Simulation summary

formula & space group & case & functional & result & lab value \\
\hline
Cu₂CdO₄ & I4₁/a & - & r²SCAN & density ρ 6.76 g cm⁻³; E_hull (compound itself excluded from the hull) -65 meV per atom; cohesive energy E_c 3.76 eV per atom & - \\
monazite-type bismuth phosphate & - & - & r2SCAN+rVV10 & density ρ 6.89 g cm⁻³; E_hull (compound itself excluded from the hull) -104 meV per atom; cohesive energy E_c 5.07 eV per atom & BiPO4 (P21/m): density 6.323 g/cm³ \\
Bi₂FeO₆ & P4₂/mnm & - & r²SCAN & density ρ 8.06 g cm⁻³; E_hull (compound itself excluded from the hull) 78 meV per atom; cohesive energy E_c 4.05 eV per atom; total DOS at the Fermi energy 0.23 per eV per atom & - \\
Li2ThN2 & P-3m1 & - & r²SCAN & density ρ 7.00 g cm⁻³; E_hull (compound itself excluded from the hull) -114 meV per atom; cohesive energy E_c 4.95 eV per atom & Li2ThN2 (P-3): density 6.98 g/cm³ (X-ray density) \\
Cu5O2(AsO4)2 & P-1 & - & r2SCAN+U & density ρ 5.30 g cm⁻³; E_hull (compound itself excluded from the hull) 8 meV per atom & - \\
silicon disulfide & P2₁/c & - & optB86b-vdW & density ρ 2.24 g cm⁻³; E_hull (compound itself excluded from the hull) -420 meV per atom & SiS2 (Ibam): density 2020 kg/m³ (298 K) \\
In₄SbTe₃ & I4/mmm & - & r2SCAN+rVV10 & density ρ 6.89 g cm⁻³; E_hull (compound itself excluded from the hull) 42 meV per atom; cohesive energy E_c 2.95 eV per atom; total DOS at the Fermi energy 0.33 per eV per atom & - \\
VFeCo₄Ga₂ & R3̄m & - & r²SCAN & density ρ 8.58 g cm⁻³; E_hull (compound itself excluded from the hull) 7 meV per atom; cohesive energy E_c 4.52 eV per atom; total DOS at the Fermi energy 0.25 per eV per atom & - \\
La3CuCl3 & I4132 & - & r2SCAN+rVV10 & density ρ 4.80 g cm⁻³; E_hull (compound itself excluded from the hull) 69 meV per atom; cohesive energy E_c 4.62 eV per atom; total DOS at the Fermi energy 0.85 per eV per atom & - \\
CsBeSbSe₃ & Cmc2₁ & - & r2SCAN+rVV10 & density ρ 4.84 g cm⁻³; E_hull (compound itself excluded from the hull) 54 meV per atom; cohesive energy E_c 3.42 eV per atom & - \\
YMg₂In₃ & Cmmm & - & r²SCAN & density ρ 5.67 g cm⁻³; E_hull (compound itself excluded from the hull) 15 meV per atom; cohesive energy E_c 2.83 eV per atom; total DOS at the Fermi energy 0.37 per eV per atom & - \\
KLiS & P6₃/mmc & - & r²SCAN & density ρ 1.90 g cm⁻³; E_hull (compound itself excluded from the hull) 52 meV per atom; cohesive energy E_c 3.17 eV per atom & - \\
RbMn₂Te₄ & P2/m & - & r²SCAN & density ρ 4.80 g cm⁻³; E_hull (compound itself excluded from the hull) 79 meV per atom; cohesive energy E_c 2.94 eV per atom; total DOS at the Fermi energy 0.61 per eV per atom & - \\
ordered Hf₀.₇₅Zr₀.₂₅N & P6₃/mmc & - & r²SCAN & density ρ 12.08 g cm⁻³; cohesive energy E_c 7.41 eV per atom; total DOS at the Fermi energy 0.21 per eV per atom & - \\
Y₃As₂S & Immm & - & r2SCAN+rVV10 & density ρ 5.33 g cm⁻³; E_hull (compound itself excluded from the hull) -5 meV per atom; cohesive energy E_c 5.74 eV per atom; total DOS at the Fermi energy 0.24 per eV per atom & - \\
Sm₃ZnO & Cmcm & - & r²SCAN & density ρ 7.92 g cm⁻³; total DOS at the Fermi energy 0.68 per eV per atom & - \\
Sr2Nb5O9 & P4/mmm & - & r2SCANh & density ρ 6.32 g cm⁻³; E_hull (compound itself excluded from the hull) 22 meV per atom & - \\
Nb₃Te₄ & P6₃/m & - & r2SCAN+rVV10 & density ρ 7.20 g cm⁻³; E_hull (compound itself excluded from the hull) -33 meV per atom; cohesive energy E_c 4.89 eV per atom; total DOS at the Fermi energy 0.48 per eV per atom & - \\
Y₈As₄S₃ & C2/m & - & r²SCAN & density ρ 5.05 g cm⁻³; E_hull (compound itself excluded from the hull) 26 meV per atom; cohesive energy E_c 5.44 eV per atom; total DOS at the Fermi energy 0.45 per eV per atom & - \\
ordered GaSb₀.₁₂₅As₀.₈₇₅ & F4̄3m & - & r²SCAN & density ρ 5.32 g cm⁻³; E_hull (compound itself excluded from the hull) 18 meV per atom; cohesive energy E_c 3.24 eV per atom & - \\
TlNbTeO₆ & Ima2 & - & r²SCAN & density ρ 6.32 g cm⁻³; E_hull (compound itself excluded from the hull) -62 meV per atom; cohesive energy E_c 4.89 eV per atom & - \\
orthorhombic aluminum molybdate & - & - & r²SCAN & density ρ 3.42 g cm⁻³; E_hull (compound itself excluded from the hull) -28 meV per atom; cohesive energy E_c 5.88 eV per atom & - \\
B3 magnesium telluride & - & - & r2SCAN+rVV10 & density ρ 3.77 g cm⁻³; E_hull (compound itself excluded from the hull) -494 meV per atom; cohesive energy E_c 3.18 eV per atom & MgTe (phase not stated): cohesive energy 571 kJ/mol (heats of formation); MgTe (wurtzite, P63mc): density 3.85 g/cm³ \\
NdRh₂Al₁₀ & Cmcm & - & r²SCAN & density ρ 4.86 g cm⁻³; E_hull (compound itself excluded from the hull) -30 meV per atom; total DOS at the Fermi energy 0.28 per eV per atom & - \\
BaCu₃O₄ & Cmmm & - & r2SCAN+U & density ρ 5.44 g cm⁻³; E_hull (compound itself excluded from the hull) 9 meV per atom & - \\
La₂Cu₂Tl & Cmmm & - & r²SCAN & density ρ 8.19 g cm⁻³; E_hull (compound itself excluded from the hull) 5 meV per atom; total DOS at the Fermi energy 0.80 per eV per atom & - \\
Ba3Mn2O8 & R-3m & - & r²SCAN & density ρ 5.33 g cm⁻³; E_hull (compound itself excluded from the hull) -60 meV per atom; cohesive energy E_c 5.26 eV per atom & density 5.25 g/cm³ \\
Sc₂GeAs & Cmcm & - & r2SCAN+rVV10 & density ρ 5.00 g cm⁻³; E_hull (compound itself excluded from the hull) 13 meV per atom; cohesive energy E_c 5.14 eV per atom; total DOS at the Fermi energy 0.31 per eV per atom & - \\
ScMoO4 & P-1 & no spin & r2SCAN+rVV10 & density ρ 4.99 g cm⁻³; cohesive energy E_c 6.44 eV per atom & - \\
tristrontium aluminate & I4/mmm & - & r²SCAN & density ρ 4.84 g cm⁻³; E_hull (compound itself excluded from the hull) 44 meV per atom; cohesive energy E_c 5.86 eV per atom & - \\
Si₂BAs & R3m & - & r²SCAN & density ρ 3.48 g cm⁻³; E_hull (compound itself excluded from the hull) 193 meV per atom; cohesive energy E_c 4.52 eV per atom & - \\
Ti2WGe2 & P4/mbm & - & r²SCAN & density ρ 9.12 g cm⁻³; E_hull (compound itself excluded from the hull) 30 meV per atom; cohesive energy E_c 5.53 eV per atom; total DOS at the Fermi energy 0.31 per eV per atom & - \\